Relaxed structures from a DFT study of Na on Zn's site at the Se core of the 30° Shockley partial in ZnSe (F-43m)

They can include metastable forms and reference structures, such as a clean host or a free molecule. Learned potentials proposed many of the starting structures, and made any amorphous part.

The defect in the dipole's cell (NaSe288Zn287, charge -1), relaxed in r2SCAN:
576
Lattice="21.4935 -19.6491 0.9503 20.2659 19.6491 -1.1305 0 0 16.0278" pbc="T T T"
Zn 27.242 10.267 -0.523
Se 27.239 12.69 -0.487
Se 15.697 6.115 -0.373
Zn 24.958 6.98 -0.411
Se 17.993 9.387 -0.378
Se 24.942 9.416 -0.43
Zn 13.328 10.182 -0.438
Zn 20.302 10.208 -0.376
Se 13.355 12.667 -0.439
Se 20.315 12.663 -0.356
Zn 15.685 13.461 -0.365
Zn 22.63 13.5 -0.388
Zn 22.73 3.688 -0.261
Se 22.672 6.134 -0.347
Zn 17.994 6.922 -0.342
Se 22.661 15.946 -0.321
Zn 18.073 16.757 -0.273
Se 20.454 2.855 -0.236
Se 18.333 -0.417 -0.054
Se 25.253 -0.425 -0.06
Zn 20.607 0.409 -0.074
Zn 27.493 0.467 -0.084
Se 11.415 -0.423 -0.028
Zn 13.674 0.44 -0.045
Se 23.123 -3.684 0.101
Zn 18.448 -2.859 0.092
Zn 25.429 -2.884 0.127
Se 27.866 -6.95 0.248
Se 16.168 -3.697 0.154
Se 30.203 -3.623 0.233
Se 13.921 -6.965 0.329
Zn 30.186 -6.132 0.323
Zn 11.537 -2.818 0.291
Zn 9.294 -6.136 0.538
Se 9.269 -3.727 0.608
Zn 32.554 -2.916 0.571
Se 37.229 -3.719 0.657
Zn 4.723 -2.851 0.745
Se 32.766 -0.416 0.848
Se 39.682 -0.43 0.801
Se 4.801 -0.407 0.853
Zn 2.539 0.423 0.947
Zn 37.408 0.413 0.851
Zn 9.22 0.277 0.992
Se 37.573 2.862 1.054
Zn 5.101 3.663 1.18
Zn 33.082 3.799 1.199
Se 9.488 2.685 1.261
Se 33.068 6.212 1.268
Zn 30.741 0.673 1.398
Zn 7.529 6.88 1.381
Se 30.755 3.037 1.452
Se 12.165 6.177 1.508
Zn 28.414 7.038 1.458
Se 28.412 9.458 1.468
Zn 26.083 13.506 1.531
Se 26.137 6.163 1.589
Zn 14.46 6.909 1.604
Se 14.512 9.397 1.571
Se 21.469 9.395 1.626
Zn 16.822 10.196 1.622
Zn 23.772 10.228 1.58
Se 16.845 12.662 1.638
Se 23.771 12.667 1.606
Se 16.97 2.857 1.737
Zn 26.165 3.73 1.666
Se 19.194 6.122 1.667
Zn 21.488 6.945 1.655
Zn 19.166 13.48 1.653
Se 19.209 15.937 1.722
Zn 21.539 16.777 1.697
Se 23.91 2.858 1.751
Na 12.033 3.401 1.805
Zn 19.251 3.665 1.753
Se 21.792 -0.42 1.945
Se 28.713 -0.405 1.944
Zn 17.124 0.41 1.927
Zn 24.065 0.415 1.924
Se 14.866 -0.423 1.98
Se 24.223 -16.772 2.096
Zn 19.633 -15.947 2.127
Se 19.632 -3.683 2.104
Zn 21.928 -2.87 2.09
Zn 14.969 -2.849 2.139
Se 19.701 -13.497 2.202
Se 26.659 -13.512 2.211
Zn 22.029 -12.676 2.181
Se 22.044 -10.218 2.207
Zn 17.418 -9.389 2.246
Zn 24.369 -9.414 2.222
Se 17.389 -6.951 2.229
Se 24.358 -6.947 2.192
Zn 26.678 -6.155 2.236
Zn 19.691 -6.129 2.181
Se 26.642 -3.676 2.15
Zn 28.962 -2.895 2.194
Zn 15.125 -12.638 2.288
Se 29.02 -10.265 2.31
Se 15.106 -10.21 2.325
Se 31.35 -6.944 2.347
Zn 12.751 -6.121 2.332
Se 12.701 -3.71 2.281
Zn 31.341 -9.444 2.397
Zn 10.463 -9.379 2.478
Se 10.449 -6.963 2.525
Zn 33.688 -6.184 2.511
Se 33.732 -3.697 2.577
Zn 8.125 -2.848 2.63
Se 5.815 -3.721 2.733
Zn 36.086 -2.906 2.664
Se 36.228 -0.436 2.841
Zn 40.853 0.415 2.814
Se 1.37 -0.416 2.942
Zn 6.014 0.354 2.877
Zn 33.987 0.463 2.874
Se 8.21 -0.504 2.995
Zn 36.473 3.718 3.07
Se 6.177 2.827 3.21
Se 34.147 2.889 3.181
Zn 8.584 3.474 3.333
Zn 31.913 7.031 3.289
Se 8.675 6.023 3.387
Se 29.594 6.238 3.448
Zn 29.556 3.832 3.471
Zn 11.003 6.9 3.478
Se 10.993 9.403 3.477
Zn 27.242 10.265 3.485
Se 27.24 12.688 3.521
Se 15.698 6.104 3.618
Zn 24.959 6.98 3.597
Se 17.994 9.386 3.629
Se 24.942 9.416 3.578
Zn 13.325 10.175 3.561
Zn 20.302 10.208 3.632
Se 13.353 12.661 3.571
Zn 15.683 13.458 3.642
Zn 22.631 13.498 3.62
Se 27.34 2.891 3.674
Zn 22.732 3.688 3.745
Se 22.673 6.134 3.661
Zn 17.994 6.921 3.66
Se 20.315 12.663 3.652
Se 22.662 15.944 3.691
Zn 18.072 16.756 3.734
Se 20.457 2.856 3.773
Zn 15.822 3.631 3.781
Se 11.478 -0.505 3.869
Se 18.328 -0.417 3.947
Se 25.253 -0.425 3.945
Zn 20.603 0.409 3.932
Zn 27.492 0.467 3.922
Se 13.636 2.705 3.873
Se 20.754 -16.78 4.123
Zn 23.093 -15.953 4.104
Se 23.123 -3.685 4.106
Zn 18.44 -2.86 4.097
Zn 25.429 -2.885 4.132
Zn 13.708 0.295 4.071
Se 23.169 -13.493 4.181
Zn 18.568 -12.666 4.214
Zn 25.511 -12.694 4.208
Se 18.57 -10.22 4.243
Se 25.53 -10.221 4.229
Zn 20.886 -9.402 4.21
Se 20.865 -6.949 4.186
Zn 16.214 -6.123 4.231
Zn 23.176 -6.143 4.186
Se 16.156 -3.69 4.152
Se 30.202 -3.623 4.241
Se 16.246 -13.492 4.279
Zn 13.945 -9.384 4.336
Zn 27.865 -9.432 4.294
Se 13.916 -6.959 4.33
Se 27.864 -6.945 4.254
Zn 30.186 -6.131 4.331
Zn 11.57 -2.832 4.329
Se 11.63 -10.198 4.464
Zn 9.293 -6.133 4.553
Se 9.281 -3.731 4.612
Zn 32.554 -2.917 4.578
Se 37.227 -3.721 4.664
Zn 4.723 -2.856 4.76
Se 39.68 -0.43 4.806
Se 4.788 -0.412 4.885
Se 32.765 -0.417 4.856
Zn 37.407 0.413 4.858
Zn 2.53 0.422 4.964
Se 37.573 2.861 5.062
Zn 5.069 3.678 5.195
Zn 33.081 3.799 5.205
Se 33.067 6.212 5.274
Zn 7.521 6.895 5.349
Zn 30.741 0.672 5.406
Se 9.916 2.783 5.393
Se 30.755 3.037 5.458
Se 12.184 6.077 5.525
Zn 28.415 7.036 5.465
Se 28.411 9.455 5.476
Zn 26.098 13.523 5.537
Zn 12.265 3.577 5.633
Se 26.138 6.162 5.597
Zn 14.497 6.882 5.604
Se 14.497 9.367 5.575
Se 21.474 9.401 5.634
Zn 16.813 10.179 5.626
Zn 23.778 10.238 5.588
Se 16.838 12.648 5.645
Se 23.783 12.679 5.614
Zn 10.28 0.304 5.747
Zn 26.167 3.73 5.672
Se 19.198 6.126 5.674
Zn 21.493 6.952 5.662
Zn 19.159 13.472 5.66
Se 19.204 15.93 5.729
Zn 21.532 16.774 5.705
Se 17.037 2.843 5.8
Se 23.912 2.858 5.758
Zn 19.304 3.672 5.787
Se 21.794 -0.421 5.949
Zn 24.067 0.415 5.93
Se 28.711 -0.406 5.95
Zn 17.173 0.396 5.957
Se 24.208 -16.771 6.116
Zn 19.634 -15.947 6.135
Se 19.632 -3.685 6.106
Zn 21.928 -2.871 6.095
Se 14.93 -0.478 6.062
Se 19.7 -13.497 6.209
Se 26.651 -13.501 6.217
Zn 22.029 -12.676 6.188
Se 22.043 -10.218 6.213
Zn 24.368 -9.414 6.227
Se 17.387 -6.951 6.232
Se 24.357 -6.947 6.198
Zn 26.677 -6.156 6.245
Zn 19.69 -6.131 6.185
Se 26.641 -3.678 6.157
Zn 15.002 -2.9 6.184
Zn 28.961 -2.896 6.202
Zn 15.124 -12.637 6.294
Se 29.015 -10.258 6.309
Se 15.104 -10.208 6.33
Zn 17.417 -9.389 6.25
Se 12.723 -3.735 6.308
Zn 31.334 -9.438 6.411
Se 31.348 -6.943 6.358
Zn 12.756 -6.147 6.35
Zn 10.463 -9.389 6.486
Se 10.451 -6.973 6.533
Zn 33.688 -6.186 6.519
Se 33.731 -3.699 6.585
Zn 8.175 -2.846 6.639
Se 5.85 -3.696 6.74
Zn 36.085 -2.908 6.671
Se 36.227 -0.438 6.848
Zn 40.843 0.415 6.823
Se 8.222 -0.43 6.894
Zn 5.987 0.443 6.866
Zn 33.987 0.462 6.882
Se 1.357 -0.418 6.952
Zn 36.47 3.718 7.075
Se 6.275 2.885 7.177
Se 34.145 2.888 7.187
Zn 8.692 3.617 7.329
Zn 31.914 7.029 7.297
Se 8.666 6.102 7.383
Zn 29.558 3.832 7.478
Se 29.595 6.237 7.455
Zn 11.01 6.871 7.511
Se 11.005 9.373 7.472
Zn 27.243 10.268 7.491
Se 27.242 12.692 7.529
Se 15.692 6.105 7.635
Zn 24.961 6.982 7.604
Se 17.987 9.381 7.635
Se 24.944 9.419 7.585
Zn 13.329 10.167 7.571
Zn 20.298 10.206 7.638
Se 13.352 12.651 7.577
Zn 15.682 13.452 7.649
Zn 22.631 13.499 7.626
Se 13.465 2.821 7.71
Se 27.342 2.892 7.681
Zn 15.763 3.639 7.741
Se 22.675 6.136 7.668
Zn 17.999 6.917 7.669
Se 20.313 12.661 7.658
Se 22.665 15.946 7.692
Zn 18.069 16.752 7.74
Se 20.48 2.851 7.801
Zn 22.75 3.691 7.762
Se 11.458 -0.462 7.934
Zn 20.628 0.403 7.948
Zn 27.493 0.468 7.928
Se 18.358 -0.428 7.974
Se 25.254 -0.424 7.951
Zn 13.704 0.386 8.013
Se 20.749 -16.78 8.134
Zn 23.086 -15.949 8.123
Se 23.123 -3.684 8.111
Zn 18.461 -2.871 8.112
Zn 25.428 -2.883 8.138
Se 23.169 -13.489 8.19
Zn 18.565 -12.665 8.219
Zn 25.511 -12.69 8.219
Se 18.568 -10.219 8.248
Se 25.526 -10.219 8.238
Zn 20.883 -9.401 8.215
Se 20.863 -6.949 8.192
Zn 16.224 -6.143 8.248
Zn 23.174 -6.142 8.191
Se 16.181 -3.713 8.186
Se 30.201 -3.624 8.248
Se 16.244 -13.491 8.285
Zn 13.947 -9.392 8.348
Zn 27.864 -9.442 8.305
Se 13.923 -6.969 8.347
Se 27.863 -6.951 8.261
Zn 30.182 -6.131 8.341
Zn 11.553 -2.856 8.303
Se 11.63 -10.201 8.474
Zn 9.296 -6.139 8.553
Se 9.277 -3.728 8.623
Zn 32.553 -2.918 8.586
Se 37.225 -3.727 8.671
Zn 4.727 -2.849 8.757
Se 39.675 -0.434 8.814
Se 4.8 -0.401 8.86
Se 32.766 -0.418 8.864
Zn 37.403 0.412 8.866
Zn 2.537 0.427 8.958
Zn 9.4 0.288 9.055
Se 37.566 2.86 9.068
Zn 5.126 3.671 9.188
Zn 33.082 3.798 9.214
Se 33.068 6.211 9.282
Zn 30.742 0.672 9.416
Se 9.816 2.768 9.358
Zn 7.524 6.886 9.398
Se 30.756 3.037 9.466
Se 12.161 6.045 9.546
Zn 28.417 7.039 9.472
Se 28.413 9.458 9.482
Zn 26.087 13.516 9.545
Zn 12.177 3.53 9.639
Se 26.14 6.164 9.604
Zn 14.478 6.867 9.628
Se 14.49 9.354 9.585
Se 21.468 9.394 9.64
Zn 16.808 10.171 9.636
Zn 23.772 10.231 9.595
Se 23.774 12.671 9.62
Zn 26.176 3.732 9.682
Se 19.191 6.119 9.682
Zn 21.488 6.945 9.669
Se 16.835 12.641 9.652
Zn 19.157 13.469 9.666
Se 19.204 15.928 9.734
Zn 21.534 16.772 9.707
Se 16.974 2.843 9.765
Se 23.924 2.857 9.771
Zn 19.261 3.665 9.776
Zn 24.076 0.413 9.941
Se 14.891 -0.434 10.017
Se 21.805 -0.425 9.966
Se 28.711 -0.404 9.957
Zn 17.155 0.394 9.95
Se 24.244 -16.767 10.108
Zn 19.623 -15.945 10.14
Se 19.642 -3.69 10.123
Zn 21.936 -2.875 10.107
Se 19.696 -13.495 10.215
Se 26.657 -13.505 10.224
Zn 22.023 -12.671 10.193
Se 22.039 -10.214 10.219
Zn 24.363 -9.408 10.233
Se 17.394 -6.96 10.248
Se 24.354 -6.943 10.204
Zn 26.674 -6.152 10.247
Zn 19.695 -6.136 10.197
Se 26.64 -3.674 10.162
Zn 14.98 -2.87 10.167
Zn 28.959 -2.892 10.207
Zn 15.125 -12.639 10.303
Se 29.016 -10.265 10.322
Se 15.106 -10.211 10.342
Zn 17.42 -9.396 10.262
Se 12.707 -3.711 10.306
Zn 31.339 -9.456 10.41
Se 31.349 -6.956 10.359
Zn 12.754 -6.125 10.351
Zn 10.464 -9.38 10.492
Se 10.451 -6.963 10.539
Zn 33.686 -6.191 10.525
Se 33.73 -3.704 10.591
Zn 8.138 -2.817 10.635
Se 5.829 -3.708 10.744
Zn 36.084 -2.911 10.678
Zn 40.847 0.414 10.824
Se 1.362 -0.418 10.947
Se 36.227 -0.44 10.856
Zn 6.015 0.371 10.87
Zn 33.988 0.462 10.889
Se 8.225 -0.46 10.978
Zn 36.471 3.717 11.085
Se 6.254 2.842 11.192
Se 34.146 2.888 11.196
Zn 31.914 7.032 11.304
Zn 8.673 3.491 11.388
Se 8.668 6.031 11.405
Zn 29.56 3.833 11.487
Se 29.595 6.239 11.462
Zn 10.991 6.864 11.535
Se 10.999 9.367 11.475
Zn 27.241 10.267 11.498
Se 27.239 12.69 11.534
Se 15.687 6.099 11.645
Zn 24.959 6.98 11.611
Se 17.985 9.377 11.643
Se 24.942 9.416 11.591
Zn 13.324 10.164 11.581
Zn 20.296 10.203 11.645
Se 13.351 12.65 11.582
Zn 22.628 13.497 11.633
Se 13.436 2.797 11.656
Se 27.345 2.892 11.692
Zn 15.727 3.627 11.737
Se 22.672 6.133 11.674
Zn 17.993 6.913 11.679
Se 20.311 12.658 11.665
Zn 15.681 13.451 11.655
Se 22.659 15.943 11.7
Zn 18.07 16.753 11.746
Se 20.465 2.85 11.784
Zn 22.739 3.688 11.76
Se 11.44 -0.499 11.892
Zn 20.612 0.403 11.949
Zn 27.497 0.468 11.939
Se 18.338 -0.424 11.97
Se 25.258 -0.425 11.963
Zn 13.653 0.329 12.02
Se 20.748 -16.781 12.13
Zn 23.084 -15.948 12.102
Se 23.127 -3.686 12.124
Zn 18.449 -2.867 12.114
Zn 25.432 -2.885 12.149
Se 23.164 -13.488 12.19
Zn 18.567 -12.667 12.23
Zn 25.503 -12.682 12.217
Se 25.524 -10.212 12.239
Zn 20.886 -9.402 12.227
Se 20.867 -6.95 12.204
Zn 16.217 -6.13 12.249
Zn 23.178 -6.144 12.204
Se 16.165 -3.698 12.172
Se 16.245 -13.492 12.294
Se 18.571 -10.222 12.26
Zn 27.858 -9.424 12.304
Se 13.917 -6.957 12.35
Se 27.861 -6.939 12.264
Zn 30.184 -6.127 12.339
Se 30.201 -3.62 12.251
Zn 13.945 -9.382 12.353
Zn 11.565 -2.828 12.351
Se 11.631 -10.197 12.479
Zn 9.291 -6.128 12.562
Se 9.274 -3.725 12.617
Zn 32.554 -2.917 12.591
Se 37.226 -3.727 12.677
Zn 4.719 -2.853 12.765
Se 39.681 -0.432 12.819
Se 4.784 -0.408 12.872
Se 32.766 -0.417 12.87
Zn 37.408 0.412 12.871
Zn 2.524 0.422 12.963
Se 37.573 2.861 13.075
Zn 5.057 3.686 13.15
Zn 33.083 3.8 13.221
Se 33.068 6.213 13.289
Zn 30.743 0.673 13.424
Se 9.892 2.78 13.439
Zn 7.511 6.915 13.371
Se 30.757 3.038 13.475
Zn 28.415 7.037 13.479
Se 28.411 9.456 13.488
Zn 12.235 3.583 13.643
Se 12.176 6.087 13.554
Se 26.137 6.162 13.61
Zn 14.491 6.887 13.643
Se 14.496 9.371 13.594
Se 21.47 9.397 13.646
Zn 16.813 10.18 13.645
Zn 23.774 10.233 13.601
Se 23.777 12.674 13.627
Zn 26.09 13.516 13.551
Se 16.989 2.847 13.742
Zn 26.167 3.729 13.688
Se 19.193 6.123 13.688
Zn 21.488 6.947 13.675
Se 16.838 12.649 13.659
Zn 19.159 13.473 13.674
Se 19.204 15.931 13.741
Zn 21.533 16.775 13.716
Zn 10.3 0.303 13.822
Se 23.912 2.857 13.774
Zn 19.267 3.667 13.768
Zn 24.068 0.414 13.946
Se 14.888 -0.45 14.016
Se 21.795 -0.422 13.968
Se 28.714 -0.405 13.967
Zn 17.141 0.402 13.956
Se 24.201 -16.77 14.101
Zn 19.634 -15.948 14.146
Se 19.635 -3.685 14.126
Zn 21.93 -2.871 14.112
Se 19.701 -13.497 14.224
Se 26.646 -13.494 14.216
Zn 22.029 -12.676 14.203
Se 22.045 -10.218 14.229
Zn 24.369 -9.414 14.246
Se 24.358 -6.947 14.215
Zn 19.692 -6.131 14.203
Se 26.643 -3.677 14.173
Zn 14.987 -2.873 14.176
Zn 28.962 -2.895 14.216
Zn 15.125 -12.637 14.309
Se 15.105 -10.208 14.345
Se 29.011 -10.243 14.313
Zn 17.418 -9.389 14.268
Se 17.389 -6.952 14.25
Zn 26.679 -6.156 14.26
Se 12.713 -3.72 14.328
Zn 31.334 -9.431 14.405
Se 31.349 -6.937 14.359
Zn 12.752 -6.134 14.367
Zn 10.463 -9.384 14.499
Se 10.448 -6.967 14.543
Zn 33.689 -6.184 14.53
Se 33.732 -3.697 14.596
Zn 8.156 -2.87 14.649
Zn 36.087 -2.907 14.684
Se 5.832 -3.705 14.75
Zn 40.848 0.415 14.834
Se 8.178 -0.458 14.853
Se 36.23 -0.437 14.862
Zn 5.955 0.444 14.871
Zn 33.989 0.463 14.895
Se 1.363 -0.417 14.961
Se 6.176 2.886 15.15
Zn 36.474 3.718 15.09
Se 34.148 2.889 15.202
Zn 8.559 3.635 15.308
Zn 31.913 7.032 15.311
Se 8.66 6.122 15.383
Zn 29.557 3.833 15.494
Se 29.594 6.239 15.469
Zn 11.009 6.923 15.546
Se 10.996 9.42 15.468
Se 13.499 2.827 15.601
Se 27.341 2.891 15.697
Zn 15.742 3.636 15.714
Se 20.753 -16.78 16.143
Zn 23.092 -15.951 16.125
Se 23.171 -13.492 16.202
Zn 18.567 -12.665 16.235
Zn 25.515 -12.697 16.233
Zn 20.886 -9.401 16.233
Se 20.865 -6.949 16.209
Zn 23.176 -6.143 16.209
Se 16.246 -13.491 16.3
Se 18.57 -10.22 16.265
Se 25.532 -10.223 16.252
Zn 27.869 -9.441 16.322
Zn 16.218 -6.128 16.257
Zn 13.946 -9.388 16.36
Se 11.629 -10.198 16.487
